Computed values

AuSn (P2/m); DFT-r2SCAN; heat of formation 0.08 eV atom⁻¹ [observed: AuSn (hexagonal, P63/mmc): formation enthalpy = -30.5 kJ/mol (298 K)]
CsLu2F7 (Cmmm); DFT (LDA) (remark: doubtful: it includes the strain energy of another functional's geometry); heat of formation -4.04 eV atom⁻¹